Computed values

CoAl2 (P-3m1, No. 164) by SevenNet-0 (machine-learned potential) => enthalpy of formation -0.3 eV/atom